Calculated properties

compound & space group & case & method & remark & result \\
\hline
CoSi$_2$ & Fm-3m, no. 225 & CaF2-type, uniaxial tensile stress along [100] superimposed on a fixed hydrostatic pressure of 8 GPa, other stresses relaxed, stress and strain measured from the pressurized state & r2SCAN meta-GGA & run without spin, though a magnetic state lies lower at the highest stress; past the first instability in r2SCAN & true stress at 45% elongation 47.3 GPa; true stress at 47.5% elongation 48.4 GPa; true stress at 50% elongation 49.4 GPa; true stress at 52.5% elongation 50.2 GPa; true stress at 55% elongation 50.7 GPa; true stress at 57.5% elongation 51.1 GPa \\
Al(N(CH$_3$)$_2$)I on the Al-terminated Al$_3$Ta(110) surface & - & - & optB88-vdW//rev-vdW-DF2 & the same calculation in rev-vdW-DF2 missed its lab check & energy of formation from Al(s), CH$_4$(g), NH$_3$(g), HI(g) and H$_2$(g) -1.39 eV \\
substitutional Mg at a site 1.5 Å below the W(100) surface & - & - & RPBE on rescaled rev-vdW-DF2 geometries & the same calculation in rev-vdW-DF2 missed its lab check on pure metals & reaction energy ΔE for host + Mg(s) → Mg-substituted host + W(s) 1.48 eV; energy of segregation from the corresponding site 4.6 Å deep to this site (negative if favorable) -0.18 eV \\
gaseous GaMe(dmp) & - & name: (3-dimethylaminopropyl)(methyl)gallium & ωB97M-V//ωB97X-D3(BJ) & not checked against measurements & electron affinity (adiabatic) 0.50 eV \\
CHCl + F⁻ channel of DEA to gaseous CHFCl & - & - & CCSD(T)//ωB97X-D3(BJ) & not checked against measurements; a ground state's spin is unsure; spin-contaminated & thermochemical reaction threshold ΔE(0 K) 1.44 eV \\
initially bare Ir(111), after adsorbing 15.7 N per nm² & - & reaction NH3(g) → N(surface) + 3/2 H2(g), 0.76 nm² cell & rev-vdW-DF2//r²SCAN+rVV10 & r2SCAN+rVV10 missed its lab check; a rebuilt layer, which a real surface needn't reach & mean ΔE$_{rxn}$ from zero up to this coverage 1.54 eV \\
a single Ti adatom on two layers of pseudomorphic Ti on Ta(110) & - & - & RPBE & not checked against measurements; the added element's arrangement is assumed & surface migration energy by the hopping mechanism, easiest direction 0.143 eV; E$_d$ (hopping, second easiest direction) 0.184 eV \\
Si substituting for Ti at the (113) twin boundary in C54 TiSi2 & - & one antisite atom per 0.72 nm², with a the shortest axis and c the longest & r2SCAN meta-GGA & not checked against measurements; the fracture surfaces are metastable & ΔW$_{sep}$ per antisite atom (Rice-Wang, negative for embrittlement), antisite atom in its lowest-energy site on either fracture surface -1.73 eV; work-of-separation change per unit area with the antisite atom at its lowest-energy site on either fracture surface -0.39 J/m²; E$_{seg}$,FS (antisite, bulk TiSi$_2$ substitutional site to most stable site on either fracture surface, negative if bound) -4.08 eV \\
amorphous indium-zinc oxide (1:2 In:Zn) & - & Zn atom (bonded to 4 O; 3.97 Å from the defect) at interstitial H (charge +1; as a hydroxyl; nearest metals Zn at 2.4 Å, Zn at 2.6 Å, Zn at 2.6 Å, In at 2.7 Å and Zn at 2.8 Å) & HSE06 on r²SCAN geometries & such values missed their lab check; a learned potential made the glass & QCC C_Q for Zn-67 21.3 MHz \\
planar-constrained hexagonal h-GaN with 16.7% of the cations replaced by Sc & - & in-plane lattice fixed to that of wurtzite (0001) at -1% biaxial strain, one Ga$_{40}$Sc$_8$N$_{48}$ special quasirandom structure & DFT (PBEsol) & not checked against measurements & a-axis lattice constant 3.206 Å; unit-cell parameter c 5.069 Å \\
the aqueous equilibrium [In(C2H6O7P2)(OH)(H2O)3] ⇌ [In(C2H5O7P2)(OH)(H2O)3]⁻ + H⁺ & - & ligand, in any protonation state: 1-hydroxyethane-1,1-diphosphonate & PBE0-D3(BJ)/SMD//B3LYP-D4 with 12 explicit outer waters & the same calculation in ωB97M-V/SMD missed its lab check; the method's mean absolute error on like measurements is 2.2 log units & pKa (25 °C) 1.8 \\
amorphous HfO$_2$ (6.7 OH/nm²) & - & etch step *Hf + *OH + HF(g) + H2O(g) → *Hf-F + H2O(g) + H2O(g) (HF turning OH into H2O, with H2O as the proton's relay), A = 1.19 nm² per surface cell & r²SCAN+rVV10 & one patch of a glass that a learned potential made & minimum possible magnitude of the TS imaginary frequency 474 1/cm \\
CH$_3$CNCH$_3$ adsorbed on the Al-terminated RuAl(100) surface & - & - & rev-vdW-DF2 & - & d$_{min}$(C–Al), adsorbate C to surface Al 2.06 Å; d$_{min}$(N–Al), adsorbate N to surface Al 2.00 Å; d(C–C) in the adsorbate 1.50 Å; longest C-N bond length in the adsorbate 1.46 Å \\
(0001) face of beta-Si$_3$N$_4$ carrying 6.0 NH$_2$ sites and 6.0 NH sites per nm² & - & band of the symmetric N-H stretch of hydrogen-bonded NH2 bonded to Si (one mode per cell) at the reacting site after the step N-H* + HfCp(NMe2)3 → N-Hf(C5H5)(NMe2)2* + HNMe2, A$_{cell}$ = 1.5 nm² & r²SCAN+rVV10 & the product may have lower forms & avg. bond length (stretching bonds) 1.016 Å; Cartesian interatomic force constant along the bond 39.9 eV/Å²; HB length (H...N) 2.19 Å \\
Ru & P6$_3$/mmc, no. 194 & O bound to a monovacancy, vacancies in thermal equilibrium, H$_2$O and H$_2$ partial pressures of 1 bar each, neglecting compound formation & PBEsol on rescaled r²SCAN geometries & not checked against measurements & log10 of the equilibrium concentration of dissolved O in atoms per host atom at 100 °C -55.8; log10 of the equilibrium concentration of dissolved O in atoms per host atom at 400 °C -31.8; log10 of the equilibrium concentration of dissolved O in atoms per host atom at 800 °C -20.5 \\
bare Mo(110) surface & - & bis(tert-butylimido)bis(dimethylamido)molybdenum adsorbed on a full inhibitor layer of butanal (bound by butanal → C4H7O* + ½ H2; 5.9 per nm²), slab cell with a surface area of 1.54 nm² & optB88-vdW//r²SCAN+rVV10 & not checked against measurements & molecular adsorption energy, E(surface + molecule) − E(surface) − E(molecule) -0.94 eV \\